compound & symmetry & case & theory & remark & result \\
\hline
amorphous SiO2 & - & one triplet O2 molecule, at one cell's bottleneck, in a ring of 9 Si and 9 O atoms, centred 2.66 Å from the nearest atom of the undisturbed glass, closest contact O to O 2.73 Å, at the transition state & r2SCAN+rVV10 & a learned potential made the glass; the search can miss sites where the gas takes an electron or reacts & harmonic wavenumber of the guest with the glass held still (highest mode) 1630 cm-1; harmonic wavenumber of the guest with the glass held still (2nd highest mode) 190 cm-1; harmonic wavenumber of the guest with the glass held still (3rd highest mode) 140 cm-1; harmonic wavenumber of the guest with the glass held still (4th highest mode) 70 cm-1; harmonic wavenumber of the guest with the glass held still (5th highest mode) 60 cm-1 \\
gaseous SiH2(PH3) & - & name: dihydrido(phosphine)silicon & binary-encounter-Bethe (BEB) theory on Hartree-Fock orbitals with an ωB97M-V threshold & not checked against measurements & electron-impact ionization rate coefficient (Maxwellian electrons, kT = 2 eV) 8e-16 m³/s; electron-impact ionization rate coefficient (Maxwellian electrons, kT = 3 eV) 4.5e-15 m³/s; electron-impact ionization rate coefficient (Maxwellian electrons, kT = 5 eV) 2.2e-14 m³/s; electron-impact ionization rate coefficient (Maxwellian electrons, kT = 10 eV) 8.8e-14 m³/s \\
reaction 3/2 Zn(C2H5)2(g) + 1/2 [RhCl3]2(g) → Rh(s) + 3/2 ZnCl2(g) + 3/2 C2H4(g) + 3/2 C2H6(g) & - & - & ωB97M-V with measured sublimation enthalpies & this method missed its lab check & reaction enthalpy at 298 K -5.04 eV \\
otherwise H-covered Si(001)-2×1 with rebonded SB steps & - & reaction SiH3CH3(g) → SiH2CH3* + H* (dissociative adsorption) at two neighbouring rebonded atoms at a step's foot (bare Si and bare Si), 4.73 nm² cell & transition-state theory on rev-vdW-DF2//r2SCAN+rVV10 & r2SCAN+rVV10 missed its lab check on barriers; the saddle may be that of another motion & log10 of the rate constant of crossing the barrier in s⁻¹ (from the adsorbed state, 1000 °C) 11.9 \\
sigma-Ta$_2$Al & P4$_2$/mnm & - & RPBE//rev-vdW-DF2 & not checked against measurements & harmonic free energy of formation at 200 °C -0.227 eV/atom; harmonic free energy of formation at 300 °C -0.222 eV/atom; harmonic free energy of formation at 400 °C -0.217 eV/atom \\
second transition state in the aqueous cleavage of the Si-F bond of Si(OH)3-F by water & - & 3 further explicit waters, in pure water, associative path; at this point: Si-F breaks & ωB97M-V/SMD//B3LYP-D4 & - & Si-F Wiberg bond order (bond to the leaving group) 0.21; intrinsic atomic orbital charge on the central Si 1.92 e; intrinsic atomic orbital charge on the leaving F -0.65 e \\
C$_6$H$_6$ adlayer on the N/Ti-terminated TiN(100) surface & - & simulation cell of 1.34 nm² in the surface plane & r2SCAN+rVV10//rev-vdW-DF2 & not checked against measurements & mean adsorption energy per adsorbate (negative if bound) (0.7 per nm²) -0.79 eV; mean adsorption energy per adsorbate (negative if bound) (1.5 per nm²) -0.80 eV; mean adsorption energy per adsorbate (negative if bound) (2.2 per nm²) -0.81 eV; mean adsorption energy per adsorbate (negative if bound) (3.0 per nm²) -0.74 eV; mean adsorption energy per adsorbate (negative if bound) (4.5 per nm²) -0.58 eV \\
non-crystalline In–Ga–Zn oxide with [In]:[Ga]:[Zn] = 3:1:2 & - & Zn atom (neighbours O at 1.94, 1.97 and 2.00 Å; H at 1.63 Å; nearest metal Zn at 2.83 Å; 1.63 Å from the defect) at interstitial H (charge -1; as H on metal; nearest metals Zn at 1.6 Å, In at 2.1 Å, Zn at 2.6 Å, Zn at 2.7 Å and Zn at 3.1 Å) & HSE06 ΔSCF on r2SCAN geometries & not checked against measurements; a learned potential made the glass; usually not the lowest form at this charge; without the cell's charged background, about 0.2 eV higher per unit of positive charge & core-level Zn 2p binding-energy shift (relative to its element's mean in the defect-free film) -0.16 eV \\
elementary step RuO$_2$* + * → RuO* + O* on Ru(10-15) & - & - & optB88-vdW//rev-vdW-DF2 & the same calculation in rev-vdW-DF2 missed its lab check & activation barrier from the adsorbed reactant 0.34 eV; energy of the transition state relative to the gas-phase reactant -6.09 eV \\
Ru-for-Co substitution at the Σ11 (113)[1-10] symmetric tilt grain boundary in cubic fluorite-type CoSi$_2$ & - & Co-site substitution at the site of greatest compression, GB area per solute 0.94 nm² & r2SCAN meta-GGA & not checked against measurements & segregation energy from a substitutional site in bulk CoSi2 (negative if bound) -0.18 eV \\
gas-phase protolysis Pt(acac)2 + N2H4 → Pt(NH2NH)(acac) + Hacac & - & Hacac: acetylacetone (enol), acac: acetylacetonate & ωB97X-D3(BJ) & - & activation entropy at 298 K and 1 bar (from separated reactants, singlet path) -159.6 J/(mol K); zero-point contribution to the activation enthalpy (from separated reactants, singlet path) 0.5 kJ/mol \\
amorphous InGaZnO4 (cooled at 3 K/ps) & - & Zn atom (neighbours O at 1.92, 1.97, 1.97 and 2.12 Å; nearest metal Ga at 2.84 Å; 5.42 Å from the defect) at an O vacancy holding two H (charge +1; as H2; the missing O was bonded to 1 In, 1 Ga and 1 Zn; nearest metals In at 2.1 Å, Zn at 2.4 Å, Zn at 2.9 Å, Ga at 3.0 Å and Ga at 3.2 Å) & r2SCAN meta-GGA & a learned potential made the glass; it may ionize in a larger cell; this form is never the stable one in HSE06 & net s spin on the atom (in its PAW sphere) 0.003 electrons; net p spin on the atom (in its PAW sphere) 0.001 electrons; net d spin on the atom (in its PAW sphere) 0.001 electrons \\